Compound  Symmetry  Case  Functional  Remark  Result  experiment
wurtzite boron phosphide  -  -  r²SCAN+rVV10  -  shear modulus 175 GPa; Young's modulus 391 GPa  BP (F-43m): shear modulus = 136 GPa, Young's modulus = 324 GPa
BaSi7P10  P1  -  DD-RSH-CAM with spin-orbit coupling  -  calculated band gap Eg 1.33 eV  -
CuAu-ordered AlInAs2  P-4m2  -  r²SCAN+rVV10  -  magnetic moment per atom 0.00 μB per atom  -
Co6Fe  C2/m  -  r²SCAN+DMFT at 600 K with a fixed double counting  -  light transmittance τv (metal film, thickness 10 nm, DMFT) 21 %; Eg from paramagnetic DMFT optics 0.0 eV; ∫σ_DMFT(ω)dω/∫σ_band(ω)dω for ħω below 0.5 eV 66 %; DMFT absorption coefficient at 5000 nm 44.5 per μm; DMFT-calculated reflectivity R at λ = 5000 nm 90 %; solar-weighted absorptance of a smooth, flat surface from dynamical mean-field theory 27.9 %  -
Ga3LiCs2F12(0001) slab  R-3m  -  r2SCAN meta-GGA  may be polar  surface energy 0.57 J/m²  -
zirconium carbosulfide MAX phase  -  -  isotropic Eliashberg theory in r²SCAN  -  superconducting critical temperature Tc from the isotropic Eliashberg equations 0.0 K  -
SnSi3O8  P3221  -  r2SCAN meta-GGA  -  bulk modulus K 34 GPa  -
VGa2O4  Imma  -  r²SCAN+U+rVV10  -  heat of formation -2.18 eV/atom  -
Zn2BeO3  Imm2  -  HSE06 hybrid DFT  -  magnetic moment per atom 0.00 μB per atom  -
Ga4SrO7(111) slab  C2/c  -  r2SCAN meta-GGA  -  ionization potential 5.89 eV  -
YSe5(021) slab  Cmcm  -  r²SCAN+D4  -  surface energy 0.19 J/m²  -
Zr9Hf3O4(10-10) slab  R32  -  r2SCAN meta-GGA  -  electron work function 3.13 eV  -
HfCu3Te4  Pmc2_1  -  rev-vdW-DF2  -  volume per atom 24.5 Å3/atom  -
FeSi-type ruthenium monosilicide  -  -  HSE06 with spin-orbit coupling where it matters, at 300 K  -  electron density-of-states effective mass (HSE06) 12.78 m0  -
V2B  I4/m  (211) surface  r2SCAN meta-GGA  -  electron work function 4.60 eV  -
LiB6 (lithium hexaboride)  Pm-3m  -  r2SCAN meta-GGA  -  volume per atom 10.1 Å3/atom  -
YScAl  Cmcm  -  r2SCAN meta-GGA  -  heat of formation -0.33 eV/atom  -
Cs2CuO2  I4/mmm  (211) surface  r²SCAN+rVV10  -  electron work function 2.89 eV  -
BeCd3S4  I-42m  -  Boltzmann equation in r²SCAN  -  off-diagonal share of the lattice thermal conductivity at 300 K from r2SCAN Boltzmann transport 1.41 %; lattice thermal conductivity anisotropy ratio κ_max/κ_min at 300 K (BTE, r2SCAN) 1.14; κ_lat along the lowest-conductivity axis (T = 300 K, BTE, r²SCAN) 5.89 W m-1 K-1; average phonon linewidth-to-frequency ratio at 300 K from the Boltzmann transport equation with r2SCAN 1.29 %; r²SCAN-calculated mean κph at 300 K 6.4 W m-1 K-1  -
Ge2AsS2  C2/m  -  vdW-DF-cx  -  volume per atom 21.8 Å3/atom  -
Co2Sc3Ge3  Cmcm  -  r²SCAN, from the optical spectrum  -  free-carrier plasma energy 1.89 eV  -
GaNi2Y4Ge4(40-1) slab  C2/m  spin-paired calculation  r2SCAN meta-GGA  -  electron work function 4.11 eV  -
GaCuAg2O4  P2/m  -  r²SCAN+U  -  bulk modulus K 155 GPa  -
CdCN2 (cadmium cyanamide)  R-3m  -  r2SCAN meta-GGA  -  orientationally averaged coefficient of linear thermal expansion αL at 300 K from fully quasiharmonic r²SCAN calculations 10.9 ppm/°C; percentage of the positive CTE contribution offset by negative-Grüneisen modes at 300 K (r2SCAN) 4 %  -
YBa5O6  C2/m  -  r²SCAN, for the best-conducting or the mean polarisation  -  lowest plasmon energy ħω_p (highest-conductivity or averaged polarization) 1.55 eV  -
β-zinc orthoarsenite  -  -  r2SCAN meta-GGA  -  heat of formation -1.51 eV/atom  -
In4NiMg  P4/mmm  -  r²SCAN+rVV10  -  principal plasma energy ratio ħω_p,mid/ħω_p,max 1; solar-weighted absorptance of a planar surface 25 %; luminous transmittance in daylight (10 nm film) 19 %; plasmonic figure of merit −ε′/ε″ at 633 nm 0.62; optical reflectivity at a wavelength of 633 nm 70 %; polarised reflectance contrast ΔR at 633 nm 9 points  -
Pt2Nd2O7  Fd-3m  -  TASK  4f levels left out  excess of the minimum direct energy gap over Eg (DFT, TASK functional) 0.39 eV  -
MnNa2Cl4(111) slab  Pbam  -  r2SCAN meta-GGA  -  ionization potential 5.92 eV  -
Pt4Os  R-3m  -  r²SCAN, intrinsic part, bands filled at 300 K  -  unconventional spin Hall conductivity (r²SCAN, spin polarisation along the spin flow) 345 ħ/e S/cm; r2SCAN SHC 1263 ħ/e S/cm  -
NbTaO2N2  P2_1  -  r²SCAN, of the electrons alone, at long wavelengths  -  Δn 0.303; optical index n 2.941  -
Zn2CdTe3  Imm2  -  HSEsol  without LO-TO splitting  top zone-centre optical mode 184 1/cm  -